DFT (LDA) run on CdCoOS [P4/nmm], (101) surface, 10.2 Å film finished: density of states within about 0.2 eV of the Fermi level = 0.745 states/eV per atom, spin polarisation near the Fermi level = -59.74 %, largest spin moment on one atom = 2.512 μB